When a surface Cu atom (bonded to 9 Cu, and to Cl of the adsorbate; 0.2 Å above the adsorbate-free surface's top heavy atom; one of 2 alike) beside intact adsorbed ZnCl2 on adsorbate-free Cu(111) (coverage 1.14 per nm²) is calculated with r²SCAN ΔSCF on r²SCAN+rVV10 geometries (remark: its lab check passed, but had no case like this; at best metastable, as a reacted form is lower), the core-level Cu 2p3/2 binding energy (from the Fermi level, calibrated to one measured line) is 932.48 eV, the core-level Cu 2p3/2 binding-energy shift (relative to the substrate's own line) is -0.33 eV, the initial-state part of the Cu 2p3/2 shift (relative to the substrate's own line) is -0.38 eV and the final-state (screening) part of the Cu 2p3/2 shift (relative to the substrate's own line) is 0.05 eV. We ran ωB97X-D3(BJ) on gaseous GeMe2Br2⁺ (doublet, cation of: dibromodimethylgermane) and found that its Ge-C distance (center to ligand) is 1.914 Å, its Ge-Br distance (center to ligand) is 2.363 Å, its Br-Ge-Br angle is 75 degrees, its Br-Ge-C angle is 111 degrees and its C-Ge-C angle is 127 degrees. When Gd in place of Zr at the 180° domain wall on (010) in polar orthorhombic (Pca21) ZrO2 (with the tetragonal pattern kept and the polar layers in register, charge -1, defect at (0, 0, 0) of the non-polar parent's cell, one defect per 54 Å² of wall) is calculated with r²SCAN on r²SCAN+rVV10 geometries (remark: not checked against measurements; the wall slides freely from some places; uncorrected for its images' field, which can attract the wall), the binding energy to the wall (positive if they attract) is 0.161 eV. When the complex formed by B incorporated on the Ge sublattice and a H interstitial defect (B_Ge–H_i) in zinc-blende GeSi (an ordered alloy, charge -1, spin 1/2, about C3v symmetry, nucleus: H with 1 B at 1.32 Å and 1 Si at 1.75 Å, part of the defect, 1.75 Å from the atom with the most spin) is calculated with HSE06 (remark: this charge is never the stable one; probably depends on the cell's size), the isotropic ¹H hyperfine coupling a is -29.4 MHz, the axial ¹H hyperfine coupling b (A∥ = a + 2b) is 13.9 MHz, the net spin on the atom (in its Voronoi cell) is 0.068 electrons, the net s spin on the atom (in its PAW sphere) is -0.007 electrons and the net p spin on the atom (in its PAW sphere) is 0.008 electrons. We ran r²SCAN+rVV10//rev-vdW-DF2 on Ta((CH3)3CN)(N(CH3)2)2(NH) adsorbed on N-terminated ε-TaN(10-11) (remark: the same calculation in rev-vdW-DF2 missed its lab check) and found that its formation energy (against Ta(s), CH4(g), NH3(g) and H2(g)) is 1.55 eV. We ran HISS on (O2)_i in amorphous In–Ga–Zn–O (In:Ga:Zn = 4:1:1) (at a site beside a void where it rests at charge 0 as a triplet O2 molecule, with O bonded to no metal, and O bonded to In at 2.48 Å, Fermi level at the conduction band minimum, against O2 gas) (remark: a learned potential made the glass; not checked against measurements, and a related check on crystals missed; without dispersion; one site in one model) and found that its formation energy (charge 0) is 1.49 eV. When the reaction HfCp(NMe2)3 → C11H22HfN3* + H* (by C-H scission; HfCp(NMe2)3 = (cyclopentadienyl)tris(dimethylamido)hafnium) at a full inhibitor layer of butanethiol (bound by BuSH → C4H9S* + ½ H2; 5.7 per nm²) on clean ruthenium (0001) surface (1.57 nm² cell, gas at 10 Pa) is calculated with transition-state theory on rev-vdW-DF2//r²SCAN+rVV10 (remark: not checked against measurements; a surface atom is drawn up, over an unknown barrier; from a constrained structure, not a true saddle; the final products' energy is unknown; the inhibitors move aside, over an unknown barrier; with estimated vibrations), the log10 of the net rate per site in s⁻¹, ignoring competing reactions (150 °C) is -73.8, the log10 of the net rate per site in s⁻¹, ignoring competing reactions (250 °C) is -61.1 and the log10 of the net rate per site in s⁻¹, ignoring competing reactions (350 °C) is -52.3. When Fe incorporated on the Si sublattice (Fe_Si) in alpha-quartz silicon dioxide (charge -1, spin 5/2, about C2 symmetry, nucleus: O with 2 Si at 1.60 to 1.62 Å, 4.34 Å from the atom with the most spin, mean of 2 alike) is calculated with HSE06, the principal ¹⁷O hyperfine value (smallest in size) is -0.66 MHz, the principal ¹⁷O hyperfine value (middle in size) is -0.70 MHz, the principal ¹⁷O hyperfine value (largest in size) is -1.27 MHz and the core-polarization part of the isotropic ¹⁷O hyperfine coupling is 0.06 MHz.